First-principles data

* hydroxylated anatase TiO2(001), with 4.7 terminal OH per nm², surface Ti atom (bonded to 5 O, and to O of the adsorbate; 1.6 Å below the adsorbate-free surface's top heavy atom) beside intact adsorbed MeCHO, coverage 0.78 per nm²: HSE06 ΔSCF on r2SCAN+rVV10 geometries (remark: the real surface's full reconstruction is left out; its calibration, in a metal, may not carry over; at best metastable, as a reacted form is lower; less sure for a transition metal in a compound) BE(Ti 2p3/2) relative to E_vac of the surface prior to adsorption (single-line experimental calibration) 463.74 eV